Simulation summary

Sn₄AuCu₃La₂ [P-4m2] was studied in r2SCAN meta-GGA, where its reflectivity at 450 nm equals 53 %, its reflectivity at 550 nm equals 55 %, its reflectivity at 633 nm equals 55 % and its reflectivity at 650 nm equals 55 %.